DFT results

[r²SCAN] PbMgFeH6 (F-43m, cubic), at 4 GPa: calculated electronic band gap = 1.03 eV
[r²SCAN] SrAgSeF (P4/nmm, tetragonal): calculated electronic band gap = 1.48 eV
[PBE+D3(BJ)] AlB3P4 (P-6m2): calculated electronic band gap = 0.47 eV
[HSE06@PBE] ZrSiC2 (R3m, rhombohedral), uniaxial [0001] strain of +1.6%: calculated electronic band gap = 1.73 eV
[GW (G0W0@PBE)] CaMgAsI (Pmm2, orthorhombic): calculated electronic band gap = 2.02 eV
[GGA-PBEsol] ZrAs2 (Pnma, orthorhombic), (100) plane strained biaxially by +1.5%: calculated electronic band gap = 0.00 eV
[GGA-PBEsol] ordered Sn0.5Ge0.5O, two-dimensional crystal: calculated electronic band gap = 2.89 eV
[HSE06] Al2GaP2As (P3m1, trigonal): calculated electronic band gap = 1.87 eV